First-principles data

HSE03 gives CuCrO₂ (cuprous chromite) (space group No. 12) a net moment of 0.00 μB per atom.
DFT-PBE gives Ga₃Mn₅B (space group No. 193) a net moment of 1.30 μB per atom.
DFT-r2SCAN predicts that BaSrMnWO6 (space group F-43m) (at 16 GPa) has a net moment of 0.10 μB per atom.
AM05 predicts that Sb2TaOsO8 (space group I-4) has a net moment of 0.06 μB per atom.
DFT-PBEsol gives PdCo₂Fe₂ (space group No. 160) (remark: doubtful: two programs disagree under PBEsol) a net moment of 1.78 μB per atom.
Experimentally, FePd (disordered fcc, Fm-3m) has a saturation moment per atom of 1.5 μB (298 K, atomically disordered). DFT-PBEsol gives FePd (iron palladium) (space group No. 221) (remark: not the ground state) a net moment of 1.72 μB per atom.
DFT-r2SCAN gives YLu3Fe4O12 (space group Pm) a net moment of 0.00 μB per atom.
DFT-r2SCAN predicts that NiPtFe₂ (space group No. 166) has a net moment of 1.71 μB per atom.
DFT-PBEsol gives Ni₆Co₃Fe₂Mn (space group No. 25) (at the lattice parameters of MnFe₂Pd₃Ni₆) a net moment of 1.43 μB per atom.
DFT-PBE gives CoFeMn (space group No. 107) (remark: doubtful) a net moment of 0.46 μB per atom.
DFT-PBE gives Ni₃Ti₃B (space group No. 227) a net moment of 0.00 μB per atom.
DFT-PBEsol predicts that VGe₃ (space group No. 223) (+1.5% axial strain in the [111] direction) has a net moment of 0.38 μB per atom.
DFT-r2SCAN predicts that VNaS₂ (space group No. 12) ((001)-plane biaxial strain: +3%) has a net moment of 0.00 μB per atom.
RPBE predicts that Fe3PdN (space group Pm-3m) has a net moment of 1.71 μB per atom.
DFT-PBE predicts that MoCs₂Cl₃Br₃ (space group No. 160) has a net moment of 0.22 μB per atom.
DFT-PBEsol predicts that FeCoNa₂F₆ (space group No. 12) has a net moment of 0.70 μB per atom.